Computed values

According to HSE06, with r2SCAN's spin-orbit correction, Ba6Y2Al4O15 (P2/c) has a calculated photodiode band gap of 5.55 eV.
At the r2SCAN level, orthorhombic LiC5 (Cmmm) shows a mass density of 2.24 g/cc, an energy relative to competing phases of 17 meV/atom, a cohesion energy of 6.62 eV/atom and a DOS at E_F of 0.16 per eV per atom.
At the r2SCAN level, the (11-20) surface of Mg3InAsSe3 (R3m) shows a γ_surf of 0.55 J m⁻².
At the r2SCAN level, L12 ZrIr3 (Pm-3m) shows a calculated band-gap energy of 0.00 eV.
According to r2SCAN, monoclinic Al2Si2O7 (C2/c) has a magnetic moment per atom of 0.00 μ_B/atom.
According to r2SCAN+rVV10, hexagonal ScAlCO (P6_3mc) has a bulk modulus B of 188 GPa.
At the r2SCAN level, hexagonal Mn2CuBi2 (P-6m2) shows a magnetic moment per atom of 1.61 μ_B/atom.
According to r2SCAN+rVV10, orthorhombic Rb2Tl2PdSn2Te9 (Fmmm) has a shear modulus of 14 GPa and an E of 35 GPa.